- Zn interstitial near the amorphous Al2O3/amorphous InGa3Zn2O8 interface, 4.7 Å into the amorphous InGa3Zn2O8 from interface 2, bonded to 5 O at charge +2, Fermi level at the VBM of amorphous InGa3Zn2O8, against hcp Zn: HISS (remark: one site in one model; includes a wider rearrangement of the stack; the defect moves or rebonds away from this site; not converged with the cell's size; a hybrid's energy for a metal is a doubtful reference; not checked against measurements) E^f (q = +2) -6.96 eV